First-principles data

When Au4 Ca1 In1 in No. 65 is calculated with r2SCAN meta-GGA, the reflectivity (450 nm) is 65 %, the reflectivity (550 nm) is 67 %, the reflectivity (633 nm) is 70 % and the reflectivity (650 nm) is 70 %.

We ran r2SCAN+rVV10 on Cs2 K1 O3 Tl1 in No. 12 and found that its atomic volume is 23.2 Å^3/atom.

We ran r2SCAN meta-GGA on Pd1 Si2 Ti2 in No. 12 and found that its N(E_F) is 0.55 per eV per atom.

When CeNi4Cd in F-43m is calculated with r2SCAN meta-GGA, the unscreened Drude plasma frequency ħω_p is 1.56 eV, the first (lowest) plasmon energy is 9.27 eV, the plasmonic quality factor −ε_1/ε_2 at 633 nm is 0.11, the opaque-surface solar absorptance α_sol is 39 %, the fraction of daylight transmitted by a 10-nm-thick film is 19 % and the mean imaginary part of the interband dielectric function from 800 to 2500 nm is 52.